1. CuTaO3 (R-3c, rhombohedral): hybrid DFT (HSE06) average volume per atom 11.0 A^3/atom